Calculated properties

At the r2SCAN+rVV10 level, a (100)-oriented surface of NiZrGeAs (P4/nmm, tetragonal) (7.4 Å film) shows a WF of 4.54 eV.
According to DFT-HSE06, a (10-10)-oriented surface of LuCuIn (P-62m, hexagonal) (6.3 Å film) has a WF of 3.41 eV.
At the DFT-HSE06 level, a (001)-oriented surface of Zr₂CrN₃ (Immm, orthorhombic) (9.3 Å film) shows a WF of 3.10 eV.
At the r2SCAN+rVV10 level, a (11-20)-oriented surface of SrLaTeSe (R3m, rhombohedral) (4.4 Å film) shows a WF of 2.39 eV.
According to DFT-PBEsol, the (110) surface of HfRuCoAl (F-43m) (4.3 Å film) has a WF of 4.40 eV.
At the TM level, the (100) surface of Fe2TlSe2 (I4/mmm) (3.6 Å film) shows a WF of 4.18 eV.
According to DFT (LDA), the (010) surface of Ru2CuAl3 (Cmmm) (12.5 Å film) has a WF of 5.00 eV.
At the DFT-PBEsol level, a film with its surfaces parallel to the (110) planes of Ti₄AgZn (about 8 Å thick, with Li for the outermost Ag) (remark: doubtful: the cells may be in different spin or electronic states, so their differences needn't come from the stated change) shows a WF of 3.92 eV.
According to DFT-r2SCAN, a (001)-oriented surface of Cr₄AlTe₈ (F-43m, cubic) (16.6 Å film) has a WF of 5.22 eV.
At the r2SCAN+rVV10 level, a (0001)-oriented surface of Co₂Ni₃Cu (P-3m1, trigonal) (6.1 Å film) shows a WF of 4.82 eV.
According to DFT-PBEsol, a (11-20)-oriented surface of Ru₂CoCu (P-6m2, hexagonal) (6.5 Å film) has a WF of 4.61 eV.
According to DFT-PBEsol, a (10-10)-oriented surface of Hf₃RhCo₂Al₃ (P-62m, hexagonal) (17.8 Å film) has a WF of 4.02 eV.
According to DFT (LDA), the (110) surface of Ta5WMo4 (P4/mmm) (9.0 Å film) has a WF of 4.53 eV.
According to DFT-r2SCAN, the (0001) surface of V3Zn3Al (P63/m) (6.5 Å film) has a WF of 4.48 eV.
According to DFT-r2SCAN, a film with its surfaces parallel to the (111) planes of Ir₆Al₂B (about 9 Å thick (on the ordered crystal's own axes), with Cd for the outermost Al) has a WF of 5.12 eV.
According to vdW-DF-C09, a (110)-oriented surface of RhPt₅Pd₄ (P4/mmm, tetragonal) (5.8 Å film) has a WF of 5.41 eV.
According to DFT-r2SCAN, a (110)-oriented surface of Ag₂PdCoF₆ (P-1, triclinic) (12.8 Å film) has a WF of 6.31 eV.
According to DFT-r2SCAN, a (010)-oriented surface of Pd₂Au₃Sn₂ (C2/m, monoclinic) (8.7 Å film) has a WF of 4.64 eV.
According to rev-vdW-DF2, the (110) surface of La2IrPd (Fm-3m) (5.0 Å film) has a WF of 2.84 eV.
According to HISS, a film with its surfaces parallel to the (110) planes of Zr₂PdAl (about 11 Å thick, with In for the outermost Al) has a WF of 3.99 eV.
According to r2SCAN+rVV10, the (110) surface of V2NiCu (P4/mmm) (8.8 Å film) has a WF of 4.36 eV.
At the DFT-HSE06 level, the (100) surface of Sc4SiPS2 (I-4m2) (5.2 Å film) shows a WF of 3.41 eV.
At the DFT-HSE06 level, a (010)-oriented surface of SrCaGa₂ (Amm2, orthorhombic) (8.5 Å film) shows a WF of 2.74 eV.
According to HISS, a (10-10)-oriented surface of Sr₂Ni₄GeSi (P-3m1, trigonal) (3.5 Å film) has a WF of 3.78 eV.
At the DFT-r2SCAN level, a (110)-oriented surface of ZrTi₂Nb₂N₅ (I4mm, tetragonal) (8.7 Å film) shows a WF of 2.53 eV.
At the r2SCAN+D3(BJ)-ATM level, a (100)-oriented surface of ScNb₂Si₂ (P4/mbm, tetragonal) (13.7 Å film) shows a WF of 3.86 eV.
At the WC level, the (100) surface of Ti8Si (I4/mmm) (8.6 Å film) shows a WF of 2.87 eV.
According to DFT-HSE06, a (10-10)-oriented surface of Sc₃CoIn₃Ge₂ (P-62m, hexagonal) (6.1 Å film) has a WF of 3.88 eV.
At the DFT-PBEsol level, a (001)-oriented surface of Nb₂V₂C₃ (C2/m, monoclinic) (14.9 Å film) shows a WF of 3.83 eV.
At the DFT-PBEsol level, a (001)-oriented surface of HfTi₄N₄ (I4/m, tetragonal) (8.4 Å film) shows a WF of 2.92 eV.
According to r2SCAN+D3(BJ), a two-dimensional (2D) nanosheet of Zr₂TaS₆ (C2/m, monoclinic) (1 layer) (remark: doubtful) has a WF of 5.31 eV.
According to DFT-r2SCAN, the (110) surface of NbW2Si6 (I4/mmm) (4.5 Å film) has a WF of 4.32 eV.